First-principles data

crystal; space group; case; method; remark; result
monoclinic Cu4Mg2SiGeSe7S; Pm; -; DFT-PBEsol; -; "orientationally averaged effective hole mass (harmonic average) 0.250 m_e; Cu4Mg2SiGeS8–Cu4Mg2SiGeSe8 mixing energy (Amm2 endmembers as reference) 0.393 meV atom⁻¹"
monoclinic Y3ScGeBiTe2; Pm; -; DFT-r2SCAN; -; "crystal density 6.247 g/cm^3; average nearest-neighbor distance ⟨d_NN⟩ 2.934 Å; unit-cell edge length a 7.456 Å; lattice constant b 4.286 Å; cell length c 7.457 Å; conventional unit-cell parameter β 108.8 degrees"
monoclinic MgAg3ZnGa; P21/m; (100) facet, 7.4 Å thick film; r²SCAN+SOC; doubtful: it includes the strain energy of another functional's geometry; surface energy 0.96 J/m²
tetragonal LaPd4Se2; P42/mnm; tellurium-for-selenium substitution (Te(Se)), site fraction 1/8; HISS; -; density of states within about 0.4 eV of the Fermi energy 0.325 states/eV per atom
tetragonal GdC2; -; -; DFT-PBEsol; -; "density of states within about 0.4 eV of the Fermi energy 0.380 states/eV per atom; spin polarization P close to the Fermi level -35.93 %; max. atomic spin moment m_s 6.739 Bohr magnetons"
ScZrTiAl; P4/nmm; (100) surface, 4.2 Å film; DFT-PBEsol; -; work function φ 3.44 eV
cubic MgLaCuGa; F-43m; lead-for-magnesium substitution (Pb(Mg)), site fraction 1/8; r²SCAN+rVV10+SOC; -; ΔE_sub 0.12 eV
orthorhombic Pd3Se; Cmcm; (100) facet, 11.5 Å thick film; HISS; -; calculated electronic band gap 0.00 eV
tetragonal Pd2AuZn; P4/mmm; -; SevenNet-l3i5 (machine-learned potential); -; "stiffness matrix element C44 65.60 GPa; Poisson's ratio (Hill) 0.371; longitudinal sound velocity v_l (polycrystalline) 4.019 km/s; S-wave velocity of the polycrystalline material 1.822 km/s; Debye characteristic temperature from elastic data 244.5 K"
scheelite-type BaWO4; I41/a; -; DFT-HSE06; -; "calculated widest band gap in the vicinity of the Fermi level 6.423 eV; calculated gap between the highest occupied and lowest unoccupied levels 6.423 eV"
rhombohedral AlCl3; R-3; neutral lithium in an interstitial position (Li(i)), 32-atom supercell; DFT (LDA); -; "calculated widest band gap in the vicinity of the Fermi level 5.115 eV; calculated gap between the highest occupied and lowest unoccupied levels 0.000 eV"
tetragonal Zr4NbC5; I4/mmm; tungsten-for-zirconium substitution (W(Zr)) (site 2 of 2), x_W = 12.5%; DFT-PBEsol; -; density of states within about 0.4 eV of the Fermi energy 0.286 states/eV per atom
monoclinic CdSnO2; Pm; neutral oxygen-site vacancy (V(O)) (site 6 of 6), 24-atom cell, chemical potentials of the pure elements; DFT-r2SCAN; doubtful: it includes the strain energy of another functional's geometry; E_form 3.13 eV
orthorhombic CePtZn; Pnma; -; PET-OMat-S (machine-learned potential); -; average volume per atom 20.4 Å3/atom
VRuRhZn; F-43m; (110) surface, 6.3 Å film; DFT-HSE06; doubtful: it includes the strain energy of another functional's geometry; surface energy 2.66 J/m²
Zr6B2CS3; P-1; neutral H interstitial, 36-atom cell; OFR2; -; density of states within about 0.4 eV of the Fermi energy 0.329 states/eV per atom